Simulation summary

| compound | system | theory | remark | result |
|---|---|---|---|---|
| β-Si3N4(0001) (NH2: 6.0 nm⁻², NH: 6.0 nm⁻²) | band of the antisymmetric Mo-Cl stretch of Cl bonded to Mo (mixed with the skeletal bend at Mo bonded to three Cl and two N; skeletal bend at Si bonded to four N; one mode per cell) at the reacting site after the step N-MoCl4* + NH3 → N-MoCl3(NH2)* + HCl (earlier: MoCl5 binds at N-H and loses Cl as HCl; one surface proton had also moved), 1.5 nm² per periodic cell | rev-vdW-DF2 | such values missed their lab check in r2SCAN+rVV10; the product may have lower forms; less sure, as it couples to atoms that were held | harmonic wavenumber 318 cm-1 |
| H-covered Si(001)-2×1 | band of the bend of SiH bonded to three Si (4 modes per cell) at the reacting site after the step H* + H* → H2(g) (with one atom from each of two neighbouring top atoms that aren't dimerised (SiH-H and SiH-H); each site atom also has an outer H), 2.4 nm² cell | DFT (PBEsol) | the product may have lower forms | harmonic wavenumber (intensity-weighted mean) 591 cm-1 |
| SiO2 (amorphous, surface OH: 4.1 nm⁻²) | band of the bend of OH bonded to Si (mixed with the Si-O stretch of OH bonded to Si; motion of the slab's own bonds; the 4th highest in wavenumber of 4 such; one mode per cell) at the reacting site before the step O-H* + SiMe2(NMe2)2 → O-SiMe(NMe2)2* + CH4, 1.5 nm² per periodic cell | DFT (PBEsol) | such values missed their lab check in r2SCAN+rVV10; one small patch, and a learned potential made the glass; less sure, as it couples to atoms that were held | harmonic wavenumber 814 cm-1 |
| HfO2(-111) (monoclinic, hydroxylated, terminal OH 2.3/nm², bridging OH 2.3/nm²) | band of the bend of OH bonded to two Hf (the lower in wavenumber of 2 such; 2 modes per cell) at the reacting site before the step O-H* + HfBr4 → O-HfBr3* + HBr, 1.3 nm² per periodic cell | DFT (PBEsol) | such values missed their lab check in r2SCAN+rVV10 | harmonic wavenumber (intensity-weighted mean) 1015 cm-1 |
| 4H-SiC(0001), with one OH on each top Si atom | band of the bend of OH bonded to Si (the lower in wavenumber of 2 such; 11 modes per cell), 1.0 nm² cell | r2SCAN+rVV10 | an idealized termination | harmonic wavenumber (intensity-weighted mean) 1000 cm-1; harmonic wavenumber with D in place of H 759 cm-1 |
| H-capped (001) face of germanium with 2×1 periodicity | band of the bend of H bonded to two Ge (mixed with the bend of GeH bonded to two Ge; the lower in wavenumber of 2 such; one mode per cell) at the reacting site after the step H* + H* → H2(g) (with both atoms from the first of two neighbouring top atoms that aren't dimerised (GeH-H and GeH-H); each site atom also has an outer H), 2.6 nm² per periodic cell | r2SCAN+rVV10 | the product may have lower forms | harmonic wavenumber 535 cm-1; harmonic wavenumber with D in place of H 378 cm-1 |
| alpha-aluminum oxide | substitutional Cl impurity at the O site next to a substitutional N impurity at the O site, charge 0, C1 symmetry, local vibrational mode: the only one | HSE06 at r2SCAN's lattice | its lab check passed, but had no case like this | harmonic wavenumber 929 cm-1 |